{"compound": "Ba₂Ag₃ZnSn₄", "space_group": "P-4m2", "method": "r²SCAN", "calculated band gap [eV]": 0.00}
{"compound": "CaAgP₃O₉", "space_group": "P-1", "method": "HSE", "calculated band gap [eV]": 5.06}
{"compound": "FeCrSe4", "space_group": "C2/m", "method": "HSE", "calculated band gap [eV]": 0.00}
{"compound": "RaMgF₄", "space_group": "Cmc2₁", "method": "HSE", "calculated band gap [eV]": 8.84}
{"compound": "MgZrPt₄Zn₂", "space_group": "P4/mmm", "method": "r²SCAN", "calculated band gap [eV]": 0.00}
{"compound": "Ba₃YIrO₆", "space_group": "R-3c", "method": "GW (G0W0@r2SCAN)", "calculated band gap [eV]": 3.62}
{"compound": "GaSiSe₃", "space_group": "C2/m", "method": "HSE", "calculated band gap [eV]": 2.08}
{"compound": "NaCd₄As₃", "space_group": "R-3m", "method": "HSE", "calculated band gap [eV]": 0.07}